DFT results

r2SCAN gives PdCu4Au5 (P4/mmm) a ⟨q_Bader⟩(Pd) of 0.05 e, a ⟨q_Bader⟩(Cu) of 0.38 e and a ⟨q_Bader⟩(Au) of -0.31 e.
r2SCAN predicts that SrCaAu3 (Cmcm) has a ⟨q_Bader⟩(Sr) of 1.47 e, a ⟨q_Bader⟩(Ca) of 1.41 e and a ⟨q_Bader⟩(Au) of -0.96 e.
r2SCAN gives SbB2O4F (P32) a ⟨q_Bader⟩(Sb) of 2.11 e, a ⟨q_Bader⟩(B) of 2.45 e, a ⟨q_Bader⟩(O) of -1.53 e and a ⟨q_Bader⟩(F) of -0.87 e.
r2SCAN predicts that BaIn3 (Cmcm) has a ⟨q_Bader⟩(Ba) of 1.17 e and a ⟨q_Bader⟩(In) of -0.39 e.
r2SCAN+U+rVV10 gives FeHfCl6 (C2/c) a ⟨q_Bader⟩(Fe) of 1.37 e, a ⟨q_Bader⟩(Hf) of 2.50 e and a ⟨q_Bader⟩(Cl) of -0.64 e.
r2SCAN gives tetragonal NaNbO3 (P4/mbm) a ⟨q_Bader⟩(Na) of 0.90 e, a ⟨q_Bader⟩(Nb) of 2.91 e and a ⟨q_Bader⟩(O) of -1.27 e.
r2SCAN+rVV10 predicts that La4CuTe3 (Cmmm) has a ⟨q_Bader⟩(La) of 1.47 e, a ⟨q_Bader⟩(Cu) of -1.63 e and a ⟨q_Bader⟩(Te) of -1.41 e.
r2SCAN+rVV10 predicts that Na3Sr3Bi2Sb (P-62m) has a ⟨q_Bader⟩(Na) of 0.77 e, a ⟨q_Bader⟩(Sr) of 1.37 e, a ⟨q_Bader⟩(Bi) of -2.11 e and a ⟨q_Bader⟩(Sb) of -2.20 e.